Calculated properties

r2SCAN predicts that Zn-doped Σ7 (321)[-111] symmetric tilt grain boundary in fcc Cu (A = 0.96 nm² per solute) (remark: not checked against measurements) has a free-surface segregation energy from a substitutional site in bulk Cu (negative if bound) (solute left where the cleavage finds it) of -0.23 eV.